DFT results

Task: estimate the r2SCAN+rVV10 with HSE06 band edges result for the hexagonal BN(0001)/orthorhombic LiC(101) heterointerface.
Answer: valence offset (film less substrate) -0.09 eV and conduction offset (film less substrate) 0.78 eV

Q: What does r2SCAN+rVV10 with HSE06 band edges give for the cubic ZnS(110)/cubic LaAlO$_3$(110) heterointerface?
A: The valence offset (film less substrate) is 2.07 eV and the conduction offset (film less substrate) is 0.60 eV.

Q: What does r2SCAN+rVV10 with dielectric-dependent hybrid r2SCAN band edges give for the tetragonal AgInSe$_2$(110)/chalcopyrite AgAlTe$_2$(110) heterointerface (remark: not checked against measurements)?
A: The valence offset (film less substrate) is -0.29 eV and the conduction offset (film less substrate) is -1.53 eV.

Q: What does r2SCAN+rVV10 with HSE06 band edges give for the cubic RbI(100)/rhombohedral Ga$_2$O$_3$(01$\bar{1}$2) heterointerface?
A: The valence offset (film less substrate) is 1.05 eV and the conduction offset (film less substrate) is 1.02 eV.

Q: What does r2SCAN+rVV10 with HSE06 band edges give for the hexagonal CdSe(11$\bar{2}$0)/trigonal Te(10$\bar{1}$0) heterointerface?
A: The valence offset (film less substrate) is -1.28 eV and the conduction offset (film less substrate) is -0.24 eV.

Task: estimate the r2SCAN+rVV10 with HSE06 band edges result for the orthorhombic Cs$_2$Se$_3$(010)/tetragonal InGaP$_2$(001) [zincblende (100)] heterointerface.
Answer: valence offset (film less substrate) -1.24 eV and conduction offset (film less substrate) -1.38 eV

Q: What does r2SCAN+rVV10 with dielectric-dependent hybrid r2SCAN band edges give for Pnma SrSnO3(010) on Pm-3m SrTiO3(100) (remark: this method missed its lab check)?
A: The valence offset (film less substrate) is -0.93 eV and the conduction offset (film less substrate) is 0.12 eV.

Task: estimate the r2SCAN+rVV10 with HSE06 band edges result for the trigonal Er$_2$O$_2$Se(01$\bar{1}$1)/monoclinic ZrS$_3$(001) heterointerface (remark: 4f levels left out).
Answer: valence offset (film less substrate) 1.38 eV and conduction offset (film less substrate) 2.39 eV

Q: What does r2SCAN+rVV10 with HSE06 band edges give for P-4m2 AlGaAs2(100) [zincblende (110)] on P-4m2 AlInAs2(112) [zincblende (110)], fit 3 (remark: not checked against measurements)?
A: The valence offset (film less substrate) is -0.14 eV and the conduction offset (film less substrate) is 0.21 eV.

Task: estimate the r2SCAN+rVV10 with HSE06 band edges result for the chalcopyrite CuAlTe$_2$(001)/tetragonal InGaSb$_2$(100) [zincblende (110)] heterointerface.
Answer: valence offset (film less substrate) -0.68 eV and conduction offset (film less substrate) 1.32 eV

Task: estimate the r2SCAN+rVV10 with HSE06 band edges result for the orthorhombic MoO$_3$(100)/hexagonal InN(10$\bar{1}$0) heterointerface.
Answer: valence offset (film less substrate) -2.25 eV and conduction offset (film less substrate) 0.27 eV

Task: estimate the r2SCAN+rVV10 with HSE06 band edges result for Fd-3m C(111) on P63/mmc BN(0001).
Answer: valence offset (film less substrate) -1.16 eV and conduction offset (film less substrate) -1.37 eV

Task: estimate the r2SCAN+rVV10 with HSE06 band edges result for the tetragonal HfO$_2$(100)/tetragonal BaTe$_2$(112) heterointerface.
Answer: valence offset (film less substrate) -3.98 eV and conduction offset (film less substrate) 1.25 eV

Task: estimate the r2SCAN+rVV10 with HSE06 band edges result for the orthorhombic SrHfO$_3$(010)/monoclinic Al$_2$O$_3$(100) heterointerface.
Answer: valence offset (film less substrate) -0.04 eV and conduction offset (film less substrate) -0.94 eV

Q: What does r2SCAN+rVV10 give for the tetragonal MgSiAs$_2$(100)/chalcopyrite MgGeP$_2$(100) heterointerface, coincidence cell 2 (remark: not checked against measurements)?
A: The valence offset (film less substrate) is 0.27 eV and the conduction offset (film less substrate) is 0.03 eV.

Q: What does r2SCAN+rVV10 with HSE06 band edges give for the zinc-blende ZnTe(110)/cubic LiCl(100) heterointerface?
A: The valence offset (film less substrate) is 2.44 eV and the conduction offset (film less substrate) is -3.42 eV.

Task: estimate the r2SCAN+rVV10 with dielectric-dependent hybrid r2SCAN band edges result for F-43m BeTe(110) on P-4m2 AlGaAs2(112) [zincblende (110)], fit 4 (remark: this method missed its lab check).
Answer: valence offset (film less substrate) -0.16 eV and conduction offset (film less substrate) 0.71 eV

Q: What does r2SCAN+rVV10 with HSE06 band edges give for the tetragonal PbTiO$_3$(100)/cubic ScPtSb(100) heterointerface?
A: The valence offset (film less substrate) is -2.89 eV and the conduction offset (film less substrate) is -0.81 eV.

Q: What does r2SCAN+rVV10 with HSE06 band edges give for the orthorhombic AlInN$_2$(010) [wurtzite (10-10)]/cubic PbTe(100) heterointerface?
A: The valence offset (film less substrate) is -1.38 eV.

Task: estimate the r2SCAN+rVV10 with HSE06 band edges result for the rhombohedral RbNdSe$_2$(10$\bar{1}$4)/tetragonal CuGaTe$_2$(110) heterointerface (remark: 4f levels left out).
Answer: valence offset (film less substrate) -0.97 eV and conduction offset (film less substrate) 0.34 eV

Q: What does r2SCAN+rVV10 with HSE06 band edges give for Pm-3m BaZrO3(100) on Pbam PbZrO3(001)?
A: The valence offset (film less substrate) is -0.60 eV and the conduction offset (film less substrate) is 0.55 eV.

Q: What does r2SCAN+rVV10 with HSE06 band edges give for the rock-salt MgO(100)/rhombohedral KPrTe$_2$(10$\bar{1}$4) heterointerface (remark: 4f levels left out)?
A: The valence offset (film less substrate) is -2.35 eV and the conduction offset (film less substrate) is 2.74 eV.

Task: estimate the r2SCAN+rVV10 with HSE06 band edges result for the rock-salt TmN(100)/hexagonal MoSe$_2$(0001) heterointerface (remark: 4f levels left out).
Answer: valence offset (film less substrate) 0.73 eV and conduction offset (film less substrate) 0.26 eV

Q: What does r2SCAN+rVV10 with HSE06 band edges give for the orthorhombic AlGaN$_2$(100) [wurtzite (11-20)]/orthorhombic Gd$_3$NbO$_7$(010) heterointerface (remark: 4f levels left out)?
A: The valence offset (film less substrate) is -0.12 eV and the conduction offset (film less substrate) is 0.01 eV.